First-principles data

RPBE//rev-vdW-DF2 predicts that an adlayer of chd on Ru(10-15) (1.69 nm² cell, chd: 1,3-cyclohexadiene) (remark: not checked against measurements) has a mean energy of adsorption per adsorbed species at 0.6 nm⁻² (more negative = stronger binding, zero = unbound) of -1.61 eV, a mean energy of adsorption per adsorbed species at 1.2 nm⁻² (more negative = stronger binding, zero = unbound) of -1.49 eV, a mean energy of adsorption per adsorbed species at 1.8 nm⁻² (more negative = stronger binding, zero = unbound) of -1.38 eV, a mean energy of adsorption per adsorbed species at 2.4 nm⁻² (more negative = stronger binding, zero = unbound) of -1.18 eV and a mean energy of adsorption per adsorbed species at 3.0 nm⁻² (more negative = stronger binding, zero = unbound) of -0.54 eV.
rev-vdW-DF2 predicts that an adlayer of NH3 on Mo/Si-terminated tetragonal MoSi2(110) (1.25 nm² cell) (remark: not checked against measurements) has a mean energy of adsorption per adsorbed species at 0.8 nm⁻² (more negative = stronger binding, zero = unbound) of -1.20 eV and a mean energy of adsorption per adsorbed species at 3.2 nm⁻² (more negative = stronger binding, zero = unbound) of -1.05 eV.
r2SCAN+rVV10//rev-vdW-DF2 gives NO adsorbed on Rh(211) (1.07 nm² of surface per periodic cell) (remark: the slab's lower magnetic state isn't used) a mean energy of adsorption per adsorbed species at 0.9 nm⁻² (more negative = stronger binding, zero = unbound) of -2.94 eV, a mean energy of adsorption per adsorbed species at 3.7 nm⁻² (more negative = stronger binding, zero = unbound) of -2.88 eV, a mean energy of adsorption per adsorbed species at 5.6 nm⁻² (more negative = stronger binding, zero = unbound) of -2.81 eV, a mean energy of adsorption per adsorbed species at 7.5 nm⁻² (more negative = stronger binding, zero = unbound) of -2.75 eV, a mean energy of adsorption per adsorbed species at 9.4 nm⁻² (more negative = stronger binding, zero = unbound) of -2.66 eV and a mean energy of adsorption per adsorbed species at 11.2 nm⁻² (more negative = stronger binding, zero = unbound) of -2.55 eV.
RPBE//rev-vdW-DF2 predicts that CO adsorbed on Ir(111) (1.03 nm² of surface per periodic cell) has a mean energy of adsorption per adsorbed species at 13.6 nm⁻² (more negative = stronger binding, zero = unbound) of -1.01 eV and a mean energy of adsorption per adsorbed species at 15.5 nm⁻² (more negative = stronger binding, zero = unbound) of -0.81 eV.
RPBE//rev-vdW-DF2 predicts that CO adsorbed on Mo(110) (1.12 nm² of surface per periodic cell) has a mean energy of adsorption per adsorbed species at 0.9 nm⁻² (more negative = stronger binding, zero = unbound) of -1.35 eV, a mean energy of adsorption per adsorbed species at 3.6 nm⁻² (more negative = stronger binding, zero = unbound) of -1.43 eV, a mean energy of adsorption per adsorbed species at 5.3 nm⁻² (more negative = stronger binding, zero = unbound) of -1.39 eV, a mean energy of adsorption per adsorbed species at 7.1 nm⁻² (more negative = stronger binding, zero = unbound) of -1.39 eV, a mean energy of adsorption per adsorbed species at 8.9 nm⁻² (more negative = stronger binding, zero = unbound) of -1.34 eV and a mean energy of adsorption per adsorbed species at 10.7 nm⁻² (more negative = stronger binding, zero = unbound) of -1.29 eV.
r2SCAN+rVV10//rev-vdW-DF2 predicts that CH3-covered Si-terminated CoSi2(111) (1.12 nm² of surface per periodic cell) (remark: not checked against measurements) has a mean energy of adsorption per adsorbed species at 0.9 nm⁻² (more negative = stronger binding, zero = unbound) of -2.34 eV.
r2SCAN+rVV10//rev-vdW-DF2 gives CH3* on Al/Co-terminated CoAl(110) (0.91 nm² of surface per periodic cell) (remark: not checked against measurements; a forced packing, past saturation; the energy of spin polarization is rev-vdW-DF2's; the program warned about an electronic state; the slab's lower magnetic state isn't used) a mean energy of adsorption per adsorbed species at 12.1 nm⁻² (more negative = stronger binding, zero = unbound) of -1.24 eV.
RPBE//rev-vdW-DF2 predicts that a layer of adsorbed C6H6 on Si/Ti-terminated C54-phase TiSi2(131) (lattice parameters a < b < c) (1.11 nm² of surface per periodic cell) (remark: not checked against measurements) has a mean energy of adsorption per adsorbed species at 0.9 nm⁻² (more negative = stronger binding, zero = unbound) of -0.10 eV, a mean energy of adsorption per adsorbed species at 1.8 nm⁻² (more negative = stronger binding, zero = unbound) of 0.08 eV and a mean energy of adsorption per adsorbed species at 2.7 nm⁻² (more negative = stronger binding, zero = unbound) of 0.07 eV.
r2SCAN+rVV10//rev-vdW-DF2 predicts that an adlayer of dmbd on Ru/Si-terminated CsCl-type RuSi(110) (0.97 nm² cell, dmbd: 2,3-dimethylbutadiene) (remark: not checked against measurements; a forced packing, past saturation) has a mean energy of adsorption per adsorbed species at 4.1 nm⁻² (more negative = stronger binding, zero = unbound) of -0.28 eV.
optB88-vdW//rev-vdW-DF2 gives NH3-covered Al-terminated RuAl(100) (1.07 nm² of surface per periodic cell) (remark: not checked against measurements; at best metastable in rev-vdW-DF2; the program warned about an electronic state) a mean energy of adsorption per adsorbed species at 8.4 nm⁻² (more negative = stronger binding, zero = unbound) of -0.57 eV.
rev-vdW-DF2 predicts that an overlayer of CO species on the NiSi(010) slab terminated by both Ni and Si atoms (bulk axes b < a < c) (1.16 nm² of surface per periodic cell) (remark: not checked against measurements) has a mean energy of adsorption per adsorbed species at 12.1 nm⁻² (more negative = stronger binding, zero = unbound) of -0.94 eV and a mean energy of adsorption per adsorbed species at 13.9 nm⁻² (more negative = stronger binding, zero = unbound) of -0.82 eV.
RPBE//rev-vdW-DF2 gives C6H6-covered Al-terminated γ-TiAl(110) (1.83 nm² of surface per periodic cell) (remark: not checked against measurements; at best metastable in rev-vdW-DF2; a forced packing, past saturation; the program warned about an electronic state) a mean energy of adsorption per adsorbed species at 4.4 nm⁻² (more negative = stronger binding, zero = unbound) of 2.69 eV.
r2SCAN+rVV10//rev-vdW-DF2 predicts that an adlayer of NO on Ni(111) (0.85 nm² cell) (remark: not checked against measurements) has a mean energy of adsorption per adsorbed species at 14.2 nm⁻² (more negative = stronger binding, zero = unbound) of -2.16 eV and a mean energy of adsorption per adsorbed species at 15.3 nm⁻² (more negative = stronger binding, zero = unbound) of -2.08 eV.
r2SCAN+rVV10//rev-vdW-DF2 predicts that AlCl adsorbed on W(110) (1.14 nm² of surface per periodic cell) (remark: not checked against measurements; lies above a mixture of thinner and denser layers in rev-vdW-DF2) has a mean energy of adsorption per adsorbed species at 3.5 nm⁻² (more negative = stronger binding, zero = unbound) of -3.56 eV, a mean energy of adsorption per adsorbed species at 5.3 nm⁻² (more negative = stronger binding, zero = unbound) of -3.60 eV and a mean energy of adsorption per adsorbed species at 11.4 nm⁻² (more negative = stronger binding, zero = unbound) of -3.33 eV.
rev-vdW-DF2 predicts that CO adsorbed on Pt(111) (1.29 nm² of surface per periodic cell) has a mean energy of adsorption per adsorbed species at 13.2 nm⁻² (more negative = stronger binding, zero = unbound) of -1.26 eV and a mean energy of adsorption per adsorbed species at 14.8 nm⁻² (more negative = stronger binding, zero = unbound) of -1.12 eV.
RPBE//rev-vdW-DF2 gives PF3* on Co/Si-terminated CoSi(100) (1.17 nm² of surface per periodic cell) (remark: not checked against measurements; at best metastable in rev-vdW-DF2; a forced packing, past saturation) a mean energy of adsorption per adsorbed species at 6.0 nm⁻² (more negative = stronger binding, zero = unbound) of -0.39 eV.
optB88-vdW//rev-vdW-DF2 predicts that NO adsorbed on Si-terminated tetragonal WSi2(112) (1.24 nm² of surface per periodic cell) (remark: not checked against measurements; the surface itself rearranges) has a mean energy of adsorption per adsorbed species at 3.2 nm⁻² (more negative = stronger binding, zero = unbound) of -2.92 eV and a mean energy of adsorption per adsorbed species at 4.8 nm⁻² (more negative = stronger binding, zero = unbound) of -2.92 eV.
RPBE//rev-vdW-DF2 predicts that AlCl adsorbed on Cu(111) (0.9 nm² of surface per periodic cell) (remark: not checked against measurements; at best metastable in rev-vdW-DF2) has a mean energy of adsorption per adsorbed species at 8.9 nm⁻² (more negative = stronger binding, zero = unbound) of -1.68 eV.